Task: estimate the PBEsol on HSE06 geometries result for the Al–O complex (Al_Si–Oᵢ) in beta-trisilicon tetranitride (charge +1, spin 1, about C1 symmetry, nucleus: N with 3 Si at 1.74 to 1.76 Å, 2.8 Å from the atom with the most spin).
Answer: isotropic ¹⁴N hyperfine coupling a 2.48 MHz, axial ¹⁴N hyperfine coupling b (A∥ = a + 2b) 3.00 MHz, quadrupole coupling eQVzz/h of ¹⁴N -1.22 MHz and net spin on the atom (in its Voronoi cell) 0.116 electrons

Task: estimate the DD-PBE0 on HSE06 geometries result for a P atom occupying a Si lattice site (PSi) in sinoite (disilicon dinitride oxide) (charge 0, spin 1/2, about C1 symmetry, nucleus: N with 1 P at 1.70 Å and 2 Si at 1.73 to 1.75 Å, 1.7 Å from the atom with the most spin) (remark: this charge is never the stable one).
Answer: isotropic ¹⁴N hyperfine coupling a 23.9 MHz, axial ¹⁴N hyperfine coupling b (A∥ = a + 2b) 1.97 MHz, quadrupole coupling eQVzz/h of ¹⁴N -3.05 MHz and net spin on the atom (in its Voronoi cell) 0.046 electrons

Q: What does r2SCAN on HSE06 geometries give for a C atom occupying a N lattice site (CN) in wurtzite aluminium nitride (space group P6₃mc) (charge +2, spin 1/2, about Cs symmetry, nucleus: N with 4 Al at 1.84 to 1.91 Å, 3.16 Å from the atom with the most spin, mean of 2 alike) (remark: this charge is never the stable one; the ground state is unsure; in a test radical the isotropic part was over 25% off the all-electron value)?
A: The isotropic ¹⁴N hyperfine coupling a is 6.89 MHz and the axial ¹⁴N hyperfine coupling b (A∥ = a + 2b) is 2.50 MHz.

Task: estimate the r2SCAN on HSE06 geometries result for the B–vacancy complex (BGa–VGa) in α-gallium mononitride (charge 0, spin 3/2, about C1 symmetry, nucleus: N with 1 B at 1.60 Å and 2 Ga at 1.99 to 2.00 Å, with the most spin) (remark: in a test radical the isotropic part was over 25% off the all-electron value).
Answer: isotropic ¹⁴N hyperfine coupling a 20.0 MHz and axial ¹⁴N hyperfine coupling b (A∥ = a + 2b) 12.6 MHz